Simulation summary

[r2SCAN] Zr4Ir7Ga6 in Im-3m, no. 229: net moment = 0.0 μB/atom
[r2SCAN] Ba3SrPa2N6 in C2/m: calculated least direct gap with spin-orbit coupling = 0.08 eV
[r²SCAN+rVV10] CsNdZnTe3 in Cmcm: nearest neighbours (Zn–Te) = 2.64 Å, nearest neighbours (Nd–Te) = 3.13 Å, nearest neighbours (Cs–Te) = 3.80 Å
[r²SCAN+U] Sr3Cu3(PO4)4 in P21/c: energy of formation = -2.5 eV/atom
[r²SCAN+U+rVV10] CdMnSnCl6 in P-31c, no. 163: mean Bader charge (Cd) = 1.23 e, mean Bader charge (Mn) = 1.46 e, mean Bader charge (Sn) = 1.39 e, mean Bader charge (Cl) = -0.68 e
[r2SCAN] LaTa2Ge2 in I4/mmm: bulk modulus = 126 GPa
[r2SCAN] ScAu in P21/m, no. 11: shear modulus = 26.7 GPa, Young's modulus = 73.8 GPa, Poisson ratio = 0.38, density = 10.1 g/cm³, hydrostatic bulk modulus = 95.3 GPa, universal anisotropy index = 5.0
[r2SCAN] antiperovskite Ca3PbO in Pm-3m: bulk over shear modulus = 1.15, longitudinal sound speed = 4.98 km/s, transverse sound speed = 3.16 km/s, mean sound speed = 3.48 km/s, Debye temperature = 366 K, minimum lattice thermal conductivity = 0.79 W/(m K)